compound; space group; system; method; remark; result
GaSb; F-43m; Zn interstitial at the Ga-core 30° Shockley partial dislocation, Burgers vector 1/6⟨112⟩, line along ⟨110⟩, glide plane (111), core structure: glide set, with its core atoms paired along the line, one defect per 17.3 Å of line; r2SCAN; this method missed its lab check in Si; dislocation binding energy of the defect with charge 0, positive if attractive 0.76 eV
Nb; Im-3m; Au_Nb at the 1/2⟨111⟩ screw dislocation, 1/2⟨111⟩ dislocation, line along ⟨111⟩, one defect every 8.5 Å along the dislocation; RPBE on PBEsol geometries; "the same calculation in r2SCAN missed its lab check in other metals; only the best place tried, as it's hardly bound or is repelled"; E_b to the dislocation, positive if attractive -0.09 eV
GaAs; F-43m; interstitial H atom at the Ga-type core of the Frank partial of vacancy character, Burgers vector b = 1/3⟨111⟩, dislocation line ∥ ⟨110⟩, stacking fault plane (111), most stable core found, defect spacing along the line 16.0 Å; r2SCAN; "this method missed its lab check in Si; includes the potential of a charged line, which depends on the cell"; "dislocation binding energy of the defect with charge +1, positive if attractive 1.33 eV; dislocation binding energy of the defect with charge -1, positive if attractive 1.61 eV"
Ge; Fd-3m; substitutional Mn on the Ge site at a perfect screw dislocation, Burgers vector 1/2⟨110⟩, line along ⟨110⟩, core structure: glide set, reconstructed with a double period, one defect per 16.1 Å of line; r2SCAN; "this method missed its lab check in Si; the clean dislocation would itself be charged"; defect–dislocation binding energy (>0 attractive), Fermi level 48% up the band gap, core charge -1, bulk charge -2 1.14 eV
Pt; Fm-3m; Pt-site P impurity at the 60° dislocation (b = 1/2⟨110⟩), b = 1/2⟨110⟩, line direction ⟨110⟩, slip plane (111), defect spacing of 8.3 Å along the line; r2SCAN on PBEsol geometries; this method missed its lab check in other metals; E_b to the dislocation, positive if attractive 1.80 eV
SiC; P63mc; Cr_Si at a 90° Si-core Shockley partial on the (0001) basal plane, 4H polytype, Burgers vector 1/3⟨1-100⟩, line along ⟨11-20⟩, glide plane (0001), core structure: glide set, with the single-period reconstruction, one defect per 12.3 Å of line; r2SCAN; this method missed its lab check in Si; "dislocation binding energy for a Fermi level 0.51 eV above the valence band maximum, positive if attractive 1.34 eV; dislocation binding energy for a Fermi level 2.07 eV above the valence band maximum, positive if attractive 1.53 eV"
Mo; Im-3m; Ni substituting for Mo at a ⟨100⟩ edge dislocation, ⟨100⟩(011) slip system, dislocation line along ⟨011⟩, one defect every 8.9 Å along the dislocation; RPBE on PBEsol geometries; the same calculation in r2SCAN missed its lab check in other metals; E_b to the dislocation, positive if attractive 1.86 eV